DFT results

| compound | space group | system | theory | remark | result |
|---|---|---|---|---|---|
| rhombohedral GeSb2Te4 | R3m | point defect Ge(i) | hybrid DFT (HSE06) | further charges may be stable | transition level above valence band (+2/0) 0.30 eV; transition level below conduction band (+2/0) 0.10 eV |
| monoclinic Ca3AlN3 | P21/c | p-type carriers | HSE06 + spin-orbit coupling | - | highest power factor over relaxation time (300 K) 14 ×10¹⁰ W/(m K² s); highest power factor over relaxation time (600 K) 16 ×10¹⁰ W/(m K² s); highest power factor over relaxation time (900 K) 16 ×10¹⁰ W/(m K² s) |
| Li3SbO4 | P2/c | W on Sb's site | r2SCAN with HSE06 band edges | - | transition level above valence band (+1/0) 4.07 eV; transition level below conduction band (+1/0) 1.08 eV; transition level below conduction band (0/-1) 0.63 eV |
| orthorhombic ScNbO4 | Pnc2 | point defect Ti(Nb), in the growth regime where the defect forms most readily | r2SCAN with HSE06 band edges | - | formation energy with Fermi level at valence band top (charge 0) 1.71 eV; formation energy with Fermi level at valence band top (charge -1) 2.82 eV |
| rhombohedral BiMgF6 | R-3 | - | hybrid DFT (HSE06) | - | sizes of the largest moments within atomic spheres (Bi) 0.16 μB; sizes of the largest moments within atomic spheres (F) 0.12 μB |
| NaOsCl6 | P42/m | - | r2SCAN+rVV10 | - | quadrupole coupling size (Os) 40.2 MHz; highest NQR line (Os) 22.0 MHz |
| orthorhombic Zr3PdPt2In2Al | Amm2 | - | DFT (r2SCAN) | - | field gradient Vzz (Pt) 23.5 ×10²¹ V/m²; field gradient's asymmetry (Pt) 0.46 |
| gittinsite (CaZrSi2O7) | - | - | DFT (r2SCAN) | - | vibrational entropy (50 K) 9 J/(mol K) |
| tetragonal SrHfTaIr2 | I-4m2 | 193Ir Mössbauer resonance | DFT (r2SCAN) | - | quadrupole splitting (Ir) -3.75 mm/s; field gradient Vzz (Ir) -23.9 ×10²¹ V/m²; field gradient's asymmetry (Ir) 0.34 |
| monoclinic Fe2SnBr8 | C2/m | - | r2SCAN + spin-orbit coupling | - | magnetic anisotropy constant 0.042 MJ/m³; magnetic anisotropy energy 0.047 meV per magnetic atom |
| rhombohedral Ba4HfRu3O12 | R-3m | - | DFT (r2SCAN) | - | Curie Weiss temperature -192 K |
| monoclinic SrZn2(AsO4)2 | P21/c | point defect Zn(Sr), in the growth regime where the defect forms most readily | r2SCAN with HSE06 band edges | - | formation energy with Fermi level at valence band top (charge +1) 0.12 eV |